ordered GaSe0.75S0.25 [P63mc, No. 186] (at 6 GPa) was studied in rev-vdW-DF2, where its hole conductivity effective mass (directional harmonic mean) equals 0.227 m_e.
GeSi2O6 [C222] (-0.8% biaxial strain in the (001) plane) was studied in mBJ (remark: doubtful), where its hole conductivity effective mass (directional harmonic mean) equals 3.528 m_e.